First-principles data

KTe₂F₉ in P1̄
functional: r2SCAN+rVV10
DOS effective mass m*_DOS (holes): 4.8 mₑ
effective density of states in the valence band at 300 K: 2.6e+20 cm^-3
ΔE(VB1–VB2): 0.06 eV

Na₃(NO₃)(SO₄)·H₂O in P2₁/m
functional: r2SCAN+rVV10
DOS effective mass m*_DOS (holes): 21 mₑ
effective density of states in the valence band at 300 K: 2.3e+21 cm^-3
ΔE(VB1–VB2): 0.00 eV

TlGeON in Pca2₁
functional: r2SCAN+rVV10
DOS effective mass m*_DOS (holes): 7.7 mₑ
effective density of states in the valence band at 300 K: 5.4e+20 cm^-3
ΔE(VB1–VB2): 0.00 eV

NbVS₄ in Pm
functional: r2SCAN+rVV10
DOS effective mass m*_DOS (holes): 4.8 mₑ
effective density of states in the valence band at 300 K: 2.6e+20 cm^-3
separation of the two highest valence bands in the VBM spin channel: 0.02 eV

AgHg5O6 in P-1
functional: r2SCAN+rVV10
DOS effective mass m*_DOS (holes): 7.0 mₑ
effective density of states in the valence band at 300 K: 4.7e+20 cm^-3
separation of the two highest valence bands in the VBM spin channel: 0.30 eV

zirconium diiodide in P1̄
functional: r2SCAN+rVV10
DOS effective mass m*_DOS (holes): 9.4 mₑ
effective density of states in the valence band at 300 K: 7.3e+20 cm^-3
separation of the two highest valence bands in the VBM spin channel: 0.00 eV

Mg2CdCl6 in C2/m
functional: r2SCAN+rVV10
DOS effective mass m*_DOS (holes): 4.5 mₑ
effective density of states in the valence band at 300 K: 2.4e+20 cm^-3
ΔE(VB1–VB2): 0.03 eV

HoBr3 in C2/m
functional: r2SCAN+rVV10
DOS effective mass m*_DOS (holes): 3.0 mₑ
effective density of states in the valence band at 300 K: 1.3e+20 cm^-3
ΔE(VB1–VB2): 0.11 eV

CaZn(TeO₃)₂ in C2/c
functional: r2SCAN+rVV10
DOS effective mass m*_DOS (holes): 7.4 mₑ
effective density of states in the valence band at 300 K: 5.1e+20 cm^-3
ΔE(VB1–VB2): 0.02 eV

US₄Cl in P1̄
functional: r2SCAN+rVV10
DOS effective mass m*_DOS (holes): 7.1 mₑ
effective density of states in the valence band at 300 K: 4.8e+20 cm^-3
separation of the two highest valence bands in the VBM spin channel: 0.11 eV

NpO2Cl in P21/m
functional: r2SCAN+rVV10
DOS effective mass m*_DOS (holes): 16 mₑ
effective density of states in the valence band at 300 K: 1.6e+21 cm^-3
separation of the two highest valence bands in the VBM spin channel: 0.02 eV

Be₂(AsO₄)(OH)·2H₂O in P2₁/c
functional: r2SCAN+rVV10
DOS effective mass m*_DOS (holes): 11 mₑ
effective density of states in the valence band at 300 K: 8.6e+20 cm^-3
ΔE(VB1–VB2): 0.00 eV